{"compound": "HfO2", "space_group": "P4_2/nmc", "system": "Gd dopant on a Hf site, optimal growth conditions for doping, Gd at -8.06 eV and Hf at -9.07 eV on a chemical-potential scale where the pure elements are 0", "method": "r2SCAN with HSE06 band edges", "remark": "the guest's 4f shell is frozen; not checked against measurements", "formation energy with Fermi level at valence band top (charge +1) [eV]": 0.20}
{"compound": "Si3N4 on polar GaN surfaces", "system": "N atom (bonded to 3 Si at 1.75 to 1.95 Å; 2.4 Å from the defect's centre; 3.6 Å into the amorphous Si3N4 from the interface at the N face (000-1) of GaN) at interstitial H (charge +1; 1.9 Å into the amorphous Si3N4 from the interface at the N face (000-1) of GaN) in a stack", "method": "r2SCAN ΔSCF on HSE06 geometries", "remark": "atoms' shifts narrowly missed their lab check; one small model of the interface", "core-level N 1s binding-energy shift (relative to the same atom without the defect) [eV]": 0.84}
{"compound": "Cu", "space_group": "Fm-3m", "system": "ordered alloy with rhodium at a site fraction x = 1/16 on the copper sublattice, charge-neutral Cu15Rh supercell (Im-3m) under uniaxial tensile stress along [110]", "method": "r2SCAN", "strain energy (at 10% tensile strain) [meV/atom]": 29.6}
{"compound": "reaction CoCp(CO)2* → Co(cyclo[CCHCHCHCH])(CO)2* + H* on Si-terminated CoSi2(111) precovered with 2.7 N(CH3)2 per nm²", "system": "surface cell area 1.49 nm²", "method": "rev-vdW-DF2", "C-H distance in the transition state (breaking bond) [Å]": 1.38, "magnitude of the transition state's imaginary frequency (rigid slab) [cm-1]": 483, "net Bader charge on the adsorbate in the transition state [e]": -0.76, "zero-point correction to the forward barrier [eV]": -0.16}
{"compound": "w-AlN", "system": "Hf dopant on an Al site complexed with the H interstitial, charge +1, spin 1/2, about Cs symmetry, nucleus: Al with 4 N at 1.88 to 1.90 Å, 3.63 Å from the atom with the most spin", "method": "HSE06", "remark": "this charge is never the stable one; the sign means little, as η is near 1", "quadrupole coupling eQVzz/h of ²⁷Al [MHz]": 1.70, "field-gradient asymmetry η": 0.94}
{"compound": "Ni(CO)4 adsorbed on Si-terminated NiSi2(111) precovered with 2.6 N(CH3)2 per nm²", "system": "1.15 nm² cell", "method": "r2SCAN+rVV10//rev-vdW-DF2", "remark": "the same calculation in rev-vdW-DF2 missed its lab check on clean surfaces; an adsorbed state may be short-lived", "adsorption energy (negative if bound) [eV]": -0.65, "change in adsorption energy from the clean surface (positive if weaker) [eV]": -0.22}
{"compound": "non-crystalline In–Ga–Zn oxide with [In]:[Ga]:[Zn] = 2:3:1", "system": "O atom (bonded to 2 In and 2 Ga at 1.89 to 2.52 Å), quenched sample no. 8, free of defects", "method": "LAK on r2SCAN geometries", "remark": "such values missed their lab check; a learned potential made the glass", "quadrupole coupling C_Q of ¹⁷O [MHz]": 3.35}
{"compound": "O-site vacancy in amorphous quaternary In–Mg–Zn–O, In:Mg:Zn = 3:1:2", "system": "sample of 11 electron-trapping sites, Fermi energy at the conduction band edge", "method": "HSE06 (relaxed in HSE06)", "remark": "a learned potential made the glass; not checked against measurements", "share of sites whose stable charge is +2 [%]": 82, "share of sites whose stable charge is 0 [%]": 18}